Calculated properties

With HSE06 on r2SCAN geometries, we obtain for an O atom (bonded to 2 In, 1 Ga and 1 Zn; 3.95 Å from the defect) at an O vacancy (charge 0; the missing O was bonded to 1 In, 1 Ga and 2 Zn; nearest metals In at 1.9 Å, Zn at 2.0 Å, Zn at 2.2 Å, Ga at 2.3 Å and Zn at 3.6 Å) in amorphous InGaZnO4 of low density (5.53 g/cm³) (remark: such values missed their lab check; a learned potential made the glass) an oxygen-17 quadrupolar coupling C_Q of 3.53 MHz.